compound	space group	case	functional	remark	calculated VBM–CBM gap [eV]	experimental value
Ag<sub>2</sub>CdGeS<sub>3</sub>Te	#1	-	HSE06 hybrid DFT	-	1.02	-
Au<sub>4</sub>Li<sub>3</sub>	#71	-	r2SCAN meta-GGA	-	0.00	-
BaFeO6ScSr	F-43m, no. 216	fixed BaSrLaFeO6 cell	DFT (PBEsol)	doubtful: the gap is so narrow that the bands may be crossed or inverted	0.07	-
ScGaN<sub>2</sub>	#156	-	HSE06 hybrid DFT	-	3.34	-
FePt<sub>2</sub>	#141	no spin	rMS-RPBEl	-	0.00	-
YCo	Cmcm	-2% uniaxial strain along [100]	mBEEF	-	0.00	-
CaFePdSi<sub>2</sub>	#119	-	DFT (PBEsol)	-	0.00	-
Re2S3Se	R3m	-	r2SCAN meta-GGA	-	0.00	-
Sr<sub>2</sub>ScAuO<sub>6</sub>	#225	-	HSE06 hybrid DFT	-	3.30	-
S	#14	at 3 GPa	rev-vdW-DF2	-	1.50	S (Fddd) at ambient pressure: band gap 2.6 eV (300 K)
Ba<sub>3</sub>Fe<sub>2</sub>SnO<sub>9</sub>	#164	-	r2SCAN meta-GGA	-	0.00	-
CoNi3Se4	P-43m	-1.5% biaxial strain in the (110) plane	mBEEF	-	0.00	-
PbHg<sub>5</sub>Se<sub>6</sub>	#12	-	HSE06 hybrid DFT	-	0.00	-
Sc<sub>2</sub>IrNi<sub>2</sub>Pt	#12	-	DFT (PBEsol)	-	0.00	-
Sr2ZnPBi	Cmc21	-	HSE12	-	0.49	-
La<sub>3</sub>Se<sub>4</sub>	#166	-	HSE06 hybrid DFT	-	0.00	La3Se4 (Th3P4 type, I-43d): band gap 0 eV (a metal, no gap)